[r²SCAN] HfVCoSi2 (space group I-4m2) (remark: doubtful: it relaxed to a cell whose proportions differ from the given one's by over 8%): average DOS within approximately ±0.2 eV of the Fermi level = 0.743 states/eV per atom, spin polarisation of the electronic states near the Fermi level = -0.21 %, largest local magnetic moment (spin contribution) = 2.492 μB, orbital magnetic moment μL of the most magnetic species = -0.057 μB
[HSE06+D3(BJ)] C2H4N2S2 (space group P2_1/c), at 4 GPa: electron band mass = 1.66 m_e
[GGA-PBEsol] Cd2GaLiS4 (space group I-4): V/N = 22 Å³ per atom
[TPSS] BiNi6Ti (space group P4/mmm) (remark: doubtful: it includes the strain energy of another functional's geometry): ΔEf = -0.2 eV/atom
[r2SCAN+rVV10] Ge3SeTe2 (space group P3m1): Debye temperature from elastic constants = 237.7 K
[MACE-MPA-0 (machine-learned potential)] CN3Ti2V2 (space group Cmmm): B0 = 278 GPa
[HSEsol] ClCs2F5NaV (space group I4mm), spins ferromagnetic: theoretical band gap = 3.4 eV
[SG4] Pd2SbTe3 (space group P-3m1): ΔEf = -0.4 eV/atom
[r2SCAN+rVV10] CaH6LuNa (space group P-6), +1.6% biaxial strain in the (11-20) plane: electron band mass = 1.05 m_e
[rev-vdW-DF2] LaClAt2 (space group R3m), +2% biaxial strain in the (0001) plane: hole eff. mass (directional harmonic avg.) = 0.481 m_e, energy relative to the unstrained structure = 6.791 meV/atom, average of the two in-plane principal stresses (tension taken as positive) = 1.398 GPa
[r²SCAN] MnNbTa (space group Imma), spins alternating (100) planes: net spin moment = 0.0 μ_B/atom
[HSE] Au4PdY (space group R3m): average DOS within approximately ±0.2 eV of the Fermi level = 0.428 states/eV per atom
[PET-OMat-S (machine-learned potential)] Co4Cu (space group I4/m): B0 = 179 GPa
[LDA] Cl2In3NbP2 (space group Fmm2): average DOS within approximately ±0.2 eV of the Fermi level = 0.121 states/eV per atom
[HISS] sodium chromium disulfide (NaCrS2) (space group P-3m1), on the lattice of NaCrSe2: largest local magnetic moment (spin contribution) = 3.099 μB [experiment: unstrained NaCrS2 (R-3m): ordered moment = 2.48 μB (for Cr, powder neutron diffraction)]
[MACE-MPA-0 (machine-learned potential)] Tl2LiCrH6 (space group P-3m1): lowest q = 0 optical phonon frequency ν_opt (minus sign if imaginary) = -176.1 cm⁻¹